First-principles data

Substitutional Nb on the Ta site (site 1 of 4) in TaSiC2 (No. 156) (1 of 12 replaced) was studied in GGA-PBEsol, where its energy of substitution equals 0.13 eV.

Within HSE06@PBE, AlInPAs(11-20) surface (No. 156) (8.2 Å thick layer) is found to have an ionization energy of 5.67 eV.

Within PET-OMAD-S (machine-learned potential), CuLiCl2(11-20) surface (No. 156) (7.8 Å thick layer) is found to have a surface energy γ of 0.15 J m-2.

Within GGA-PBEsol, a neutral Zr vacancy in ordered Hf0.75Zr0.25O2 (No. 115) (periodic cell with 48 atoms) (remark: doubtful) is found to have a net spin magnetisation per cell of 0.009 μ_B and a max. atomic spin moment ms of 0.002 μ_B.

Within SevenNet-l3i5 (machine-learned potential), Zn substituting for Li in rock-salt LiCl (Fm-3m) (1 in 27) is found to have an energy of substitution of 2.08 eV.

Within r2SCAN+D3(BJ), a neutral W vacancy in WK2O4 (No. 12) (periodic cell with 28 atoms) is found to have a net spin magnetisation per cell of 6 μ_B and a max. atomic spin moment ms of 1.435 μ_B.

Within LDA, an atomically thin sheet of GaNiS2Cl2 (remark: doubtful) is found to have a work function Φ of 5.90 eV.

Within GGA-PBE, GaCaN(100) surface (No. 129) (8.8 Å thick layer) is found to have a work function Φ of 3.15 eV.

AlIn2ScN4 (No. 10) was studied in MACE-MPA-0 (machine-learned potential), where its bulk modulus B0 equals 191 GPa.

Within GGA-PBE, Bi2ZnO6(001) surface (No. 136) (9.9 Å thick layer) is found to have a ⟨dNN⟩ of 2.076 angstrom, a z_max − z_min of the slab's atomic positions of 8.737 angstrom and a shortest interatomic distance d_min of 2.016 angstrom.

Within vdW-DF-C09, Sn6CuAu5(10-10) surface (No. 164) (11.2 Å thick layer) is found to have an electronic DOS in a window of about ±0.2 eV centered on the Fermi energy of 0.493 states/eV per atom.

Within GGA-PBEsol, ordered Si0.5Ge0.5O2 (No. 4) is found to have an a of 4.967 angstrom, a lattice parameter b of 8.466 angstrom, a c of 5.097 angstrom, a density of 2.922 g/cm3, a ⟨dNN⟩ of 1.651 angstrom and a conventional unit-cell parameter β of 119.2 deg.

Within r²SCAN, a neutral C vacancy in Ge5C (No. 156) (periodic cell with 24 atoms) is found to have an electronic DOS in a window of about ±0.4 eV centered on the Fermi energy of 0.159 states/eV per atom.

MnP-type WP(001) surface (No. 62) (12.5 Å thick layer) was studied in GGA-PBE, where its ⟨dNN⟩ equals 2.462 angstrom, its z_max − z_min of the slab's atomic positions equals 11.59 angstrom and its shortest interatomic distance d_min equals 2.429 angstrom.

Substitutional N on the O site (site 16 of 16) in Mo4SrBa3O16 (No. 1) (1 of 32 replaced) was studied in GGA-PBEsol, where its net spin magnetisation per cell equals 1 μ_B and its max. atomic spin moment ms equals 0.489 μ_B.

Within r²SCAN, the (10-10) surface of hcp Y (P63/mmc) (18.7 Å film) is found to have a surface energy γ of 1.02 J m-2.

Within PET-MAD-S 1.6 (machine-learned potential), a neutral Si vacancy (next to 9 Si, 2 Ti and 3 Zr) in ordered Zr0.5Ti0.5Si2 (No. 22) (36-atom host supercell, chemical potentials taken from the elemental phases) is found to have a formation energy E_f of 1.77 eV.

An atomically thin sheet of SnPbO2 (No. 51) (2-layer-thick film) was studied in HSE06@PBE, where its electron affinity equals 2.75 eV.

Within PBE+D3(BJ), a neutral Sb-on-Bi antisite defect in BiSbTe3 (No. 160) (periodic cell with 35 atoms) is found to have a mean radial shift ⟨Δr⟩ of the defect's first neighbours (negative if inward) of -0.055 angstrom and a maximum host-atom displacement of 0.079 angstrom.

NaKTe(001) surface (No. 62) (18.5 Å thick layer) was studied in GGA-PBEsol, where its electron affinity equals 1.70 eV.

The (110) surface of zinc-blende SiGe (F-43m) (9.9 Å film, hydrogen-capped) was studied in GGA-PBE, where its computed minimum direct energy gap equals 1.114 eV.

Within GGA-PBEsol, substitutional Br on the Se site (site 2 of 6) in a sheet of ordered Zr0.75Hf0.25Se2 (1 of 24 replaced) (remark: doubtful) is found to have a work function Φ of 5.05 eV.

Within GGA-PBEsol, Ga2Sc8InYN12 (No. 12) (remark: doubtful: the cell and its end members may not have kept one structure) is found to have a formation energy referenced to the Cmmm phases of YSc4GaN6 and InSc4GaN6 of -7.872 meV/atom.

OsZr (No. 221) was studied in GGA-PBEsol, where its electronic DOS in a window of about ±0.4 eV centered on the Fermi energy equals 0.237 states/eV per atom.